First-principles data

With r²SCAN, we obtain for an isolated 0.8 nm thick (100) slab of purple plague (AuAl₂) (Fm3̄m, no. 225) (5 atomic layers, Al-terminated on both sides, T = 300 K, transport along [011], projected onto atomic spheres) a G_layer/G_total (ballistic, layer 1 from the top, Al) of 22.2 %, a G_layer/G_total (ballistic, layer 2 from the top, Au) of 21.2 % and a G_layer/G_total (ballistic, layer 3 from the top, Al) of 13.2 %.
With scalar-relativistic CCSD(T), we obtain for an isolated system of one neutral titanium atom and one neutral cesium atom (lowest state found, head-on (180° c.m. scattering), c.m. energies) (remark: not checked against measurements) a r_min at 3 eV of 2.122 Å, a r_min at 10 eV of 1.792 Å, a r_min at 100 eV of 1.158 Å, a r_min at 300 eV of 0.881 Å, a r_min at 1000 eV of 0.616 Å and a r_min at 3000 eV of 0.4326 Å.
With r2SCAN+rVV10, we obtain for the band of the C-O stretch of CO bonded to Ru (one mode per cell) at the reacting site after the step Ni(CO)4 → Ni(CO)3* + CO* on clean (0001) surface of ruthenium (1.0 nm² supercell) (remark: the product may have lower forms) a d_avg of the bonds involved in the stretching mode of 1.152 Å and a longitudinal Cartesian force constant between the bonded atoms of 98.1 eV/Å².
With TASK on r2SCAN+rVV10 geometries, we obtain for a shorted FeCAP made of (001)-oriented Pca21 Hf₀.₅Zr₀.₅O₂ and W(110) electrodes (8-cation-plane ordered-alloy film, bcc W electrodes strained to the film's in-plane lattice, abrupt monodomain model, P referenced to cubic fluorite, top electrode's interfacial plane replaced by Ti, polarization directed toward the top interface) (remark: not checked against measurements; a band edge is near the Fermi level in r2SCAN+rVV10, so carriers may spill into the film) an electric field in the film perpendicular to the interfaces (positive in the polarisation direction) of -7.7 MV/cm.
With r2SCAN+rVV10 with HSE06 band edges, we obtain for interstitial Si in MgZnSe2 (P-4m2) (an ordered alloy, with the pure elements as reservoirs) (remark: a lower state may be missing; not checked against measurements) a defect formation energy with EF halfway between the VBM and CBM of 3.48 eV and an equilibrium charge state for a mid-gap Fermi level of 1 e.
With HSE06 on r2SCAN geometries, we obtain for an O atom (neighbours Zn at 1.97 Å (which has 4 O), Zn at 1.98 Å (4 O), Zn at 1.99 Å (5 O), In at 2.20 Å (5 O); 2.56 Å from the defect) at interstitial H (charge -1; as H on metal; nearest metals Zn at 1.8 Å, In at 1.9 Å, In at 2.3 Å, Zn at 2.8 Å and Zn at 3.2 Å) in amorphous oxide of In and Zn in the atomic ratio 1:2 (remark: such values missed their lab check; a learned potential made the glass; usually not the lowest form at this charge; includes a lasting rearrangement of the glass) a C_Q (e²qQ/h) of ¹⁷O of -2.06 MHz and a quadrupole asymmetry parameter η of 0.80.
With harmonic transition-state theory on r2SCAN+rVV10//rev-vdW-DF2, we obtain for the reaction SiH3CH3* → CH3* + SiH3* on Co/Si-terminated CoSi(100) precovered with 1.9 (EtCp) per nm² (1.56 nm² surface supercell) (remark: the same calculation in rev-vdW-DF2 missed its lab check on clean surfaces' barriers; the slab's lower magnetic state isn't used) a log₁₀(k_−1/s⁻¹), reverse step, per site with θ = 1 for each reacting adsorbate, T = 300 °C of 1.9 and a log10 of the reactive sticking coefficient at 300 °C, neglecting site blocking by the layer of -1.5.
Calculations on an H atom (neighbours Zn at 1.73 Å (which has 4 O), In at 2.03 Å (5 O); nearest O at 2.66 and 2.68 Å) at an O vacancy holding one H (charge 0; as H on metal; the missing O was bonded to 3 In and 1 Zn; nearest metals Zn at 2.3 Å, In at 2.3 Å, In at 2.3 Å, In at 2.6 Å and In at 3.0 Å) in a-InGaZnO (In:Ga:Zn = 1:3:6) with LAK on r2SCAN geometries (remark: a learned potential made the glass; it may ionize in a larger cell; this form is never the stable one in HSE06) yield a site-projected s spin magnetisation (PAW sphere) of 0.016 electrons.
With RPBE, we obtain for a single Co adatom on the Cu(100) surface whose outermost layer is one-quarter W (remark: not checked against measurements; the adatom is metastable, as it's lower once it enters or rearranges the surface; the adatom is partly embedded, or the surface buckles under it; the added element's arrangement is assumed) an adatom migration barrier for hopping in the most favourable direction of 0.483 eV and an Ea for exchange with a surface atom of 0.601 eV.
With HSE06, we obtain for an O vacancy near the interface of SiO2 on Si0.75Ge0.25(110) strained to Si (2.4 Å into the amorphous SiO2 from interface 1, at a site bonded to 2 Si) (remark: one site in one model; one charge is only metastable; this method missed its lab check; includes rebonding) a ΔQ = (Σ mi ΔR_i²)^½ between charge states +1 and 0 of 10.7 amu^½ Å.
With HSE06 on r2SCAN geometries, we obtain for a Zn atom (bonded to 4 O; 2.58 Å from the defect) at an O vacancy holding two H (charge +2; as one H on metal and a hydroxyl; the missing O was bonded to 2 Ga and 1 Zn; nearest metals Ga at 1.7 Å, Zn at 2.0 Å, Ga at 2.9 Å, Zn at 3.0 Å and Ga at 3.3 Å) in amorphous oxide of Ga and Zn in the atomic ratio 1:5 (remark: such values missed their lab check; a learned potential made the glass) a ⁶⁷Zn quadrupolar coupling constant C_Q of 17.4 MHz.
With r2SCAN molecular dynamics, we obtain for one impact of a neutral 25 eV F atom on dimerized Si(100) (2×1) with a single Cl chemisorbed on every dimer atom (incidence normal to the surface, impact site 0.1 Å from the uppermost Si atom, passing 0.75 Å from Cl sitting 1.9 Å above the top and 0.10 Å from Si sitting at the top, target at 0 K) (remark: one trajectory, not a mean) a final kinetic energy of the remaining atoms after 387 fs of 5.86 eV, a rise in the system's potential energy when the run ends at 387 fs of 9.58 eV and an energy transferred to the surrounding solid, modelled by damping, over the full 387 fs trajectory of 5.43 eV.